r²SCAN gives an O atom (bonded to 1 In, 1 Ga and 2 Zn at 1.96 to 2.21 Å) in amorphous In-Ga-Zn oxide (In:Ga:Zn = 2:3:1) (defect-free, quenched sample 2) (remark: such values missed their lab check; a learned potential made the glass) an oxygen-17 quadrupolar coupling C_Q of -2.21 MHz and an electric-field-gradient (EFG) asymmetry η of 0.42.
PBE0-D3(BJ)//ωB97X-D3(BJ) gives the gas-phase dissociative ionization e⁻ + AlMe3(OMe2) → AlMe2(OMe2)⁺ + CH3 + 2 e⁻ (remark: not checked against measurements) an Eth (thermochemical, 0 K) of 8.26 eV.
rev-vdW-DF2 gives an ordered monolayer of the thiol C11H24S (R-SH → RS* + H*, R = undecyl, H* on a surface anion) on bare monoclinic HfO2(-111) (4.58 molecules per nm², 2 per cell) (remark: not checked against measurements; protons moved, so the layer isn't quite the equation's product) a grafting energy per molecule from the vapour onto the ungrafted surface (favourable when negative) of -1.99 eV and a reaction energy per unit area relative to the uncoated surface and gas-phase molecules (negative = favorable) of -9.1 eV/nm².
r2SCAN+rVV10 gives one Ne atom in amorphous phase of TiO2 (saddle point at a single cell's diffusion bottleneck, in an Ti5O5 ring, centered 1.64 Å from the closest atom of the guest-free glass, closest contact d(Ne–O) = 2.23 Å) (remark: a learned potential made the glass) a highest harmonic eigenfrequency of the guest with the glass immobilised of 390 cm⁻¹ and a harmonic vibrational frequency of the guest's 2nd highest mode with the glass atoms frozen of 270 cm⁻¹.